DFT results

r²SCAN + Landauer transport gives C_i at the fcc Cu asymmetric Σ75 (3 4̄ 0)/(2 1̄1 10) GB (52.2° misorientation) (site ranked 64 of 70 from the most stable by a learned potential, 1.04 solute atoms per nm²) (remark: this method missed its lab check on pure metals' clean boundaries; may depend on the cell's size; may not be converged) a segregation-induced change in GB specific resistance of 0.067 fΩ m², a resistance–area product (RA) of 0.263 fΩ m², a mean electron reflection probability of 23.5 % and a Landauer conductance per unit area of 0.8937 ×10¹⁵ S/m². r²SCAN + Landauer transport gives the hcp Ru (112̄2)[11̄00] symmetrical tilt grain boundary containing Si (substituting for Ru, 1.06 solute atoms per nm²) (remark: this method missed its lab check on pure metals' clean boundaries; may not be converged) a segregation-induced change in GB specific resistance of 0.089 fΩ m², a resistance–area product (RA) of 0.481 fΩ m², a mean electron reflection probability of 44.7 % and a Landauer conductance per unit area of 0.9295 ×10¹⁵ S/m². LAK + Landauer transport gives F (interstitial) at a grain boundary in RuAl (CsCl prototype, symmetric tilt, Σ5 (310)[001]) (1.18 solute atoms per nm²) (remark: the same calculation in r2SCAN missed its lab check on pure metals' clean boundaries; may not be converged) a segregation-induced change in GB specific resistance of 0.050 fΩ m², a resistance–area product (RA) of 2.62 fΩ m², a mean electron reflection probability of 77.3 % and a Landauer conductance per unit area of 0.2950 ×10¹⁵ S/m². r²SCAN + Landauer transport predicts that W at the Σ3 (111)[11̄0] symmetric tilt grain boundary in bcc Mo (substituting for Mo, 5.82 solute atoms per nm²) (remark: this method missed its lab check on pure metals' clean boundaries; the solute hardly binds there; the solute's site lies off the boundary plane; may not be converged) has a segregation-induced change in GB specific resistance of 0.040 fΩ m², a resistance–area product (RA) of 0.827 fΩ m², a mean electron reflection probability of 50.0 % and a Landauer conductance per unit area of 0.6055 ×10¹⁵ S/m². r²SCAN + Landauer transport predicts that O at the Σ11 (113)[11̄0] symmetric tilt grain boundary in fcc Rh (interstitial, 1.19 solute atoms per nm²) (remark: this method missed its lab check on pure metals' clean boundaries; may not be converged) has a segregation-induced change in GB specific resistance of 0.046 fΩ m², a resistance–area product (RA) of 0.240 fΩ m², a mean electron reflection probability of 36.2 % and a Landauer conductance per unit area of 1.508 ×10¹⁵ S/m². PBEsol + Landauer transport gives S at the asymmetric 52.2° grain boundary (3 -4 0)/(2 -11 10) (Σ75) in fcc Ir (lowest arrangement found, 3.61 solute atoms per nm²) (remark: the same calculation in r2SCAN missed its lab check on pure metals' clean boundaries; the solute changed the boundary's structure) a segregation-induced change in GB specific resistance of 0.106 fΩ m², a resistance–area product (RA) of 0.678 fΩ m², a mean electron reflectance with the (3 4̄ 0) grain as the incident side of 58.4 %, a mean electron reflectance with the (2 1̄1 10) grain as the incident side of 57.8 % and a Landauer conductance per unit area of 0.8567 ×10¹⁵ S/m². r²SCAN + Landauer transport predicts that Zn occupying Al sites at a symmetric tilt boundary in CsCl-type NiAl (Σ = 5, boundary plane (310), tilt axis [001]) (3.86 solute atoms per nm²) (remark: this method missed its lab check on pure metals' clean boundaries; may not be converged) has a segregation-induced change in GB specific resistance of -0.035 fΩ m², a resistance–area product (RA) of 0.540 fΩ m², a mean electron reflection probability of 35.1 % and a Landauer conductance per unit area of 0.6499 ×10¹⁵ S/m².